Computed values

Ba3NF3(001) surface (space group P21/m), top layer Ba, then F by DFT (r2SCAN) -> tensile surface stress averaged over directions -0.2 N/m
rock-salt TiC (space group Fm-3m), (111) surface, ending in half a plane of Ti over C by DFT (r2SCAN) -> tensile surface stress averaged over directions -1.4 N/m
ThRh4B4(101) surface (space group P42/nmc), top layer half a plane of Th2B2, then Rh by DFT (r2SCAN) -> tensile surface stress averaged over directions 3.4 N/m
CdI2-type titanium(II) chloride(0001) surface, top layer Cl, then Ti by r²SCAN+U+rVV10 -> tensile surface stress averaged over directions 0.0 N/m